Formula & Space group & Theory & Result \\
\hline
Ir1 Ti3 Zr2 & R-3m, #166 & r2SCAN & EFG Vzz (Ir) 25.1 ×10²¹ V/m²; Ir quadrupolar asymmetry parameter ηQ 0.00; magnitude of e²qQ/h at the Ir site 494 MHz; highest NQR transition frequency for Ir 247 MHz \\
Ca3IrGe3 & Cmcm & r2SCAN & EFG Vzz (Ir) 17.6 ×10²¹ V/m²; Ir quadrupolar asymmetry parameter ηQ 0.73; magnitude of e²qQ/h at the Ir site 348 MHz; highest NQR transition frequency for Ir 189 MHz \\
Al3 Au1 Hf2 & R-3m, #166 & r2SCAN & EFG Vzz (Hf) -5.19 ×10²¹ V/m²; magnitude of e²qQ/h at the Hf site 423 MHz; highest NQR transition frequency for Hf 90.7 MHz; EFG Vzz (Au) 11.1 ×10²¹ V/m²; Au quadrupolar asymmetry parameter ηQ 0.00 \\
La2Rh3Ir2B4 & Fmmm & r2SCAN & EFG Vzz (Ir) 16.7 ×10²¹ V/m²; Ir quadrupolar asymmetry parameter ηQ 0.19 \\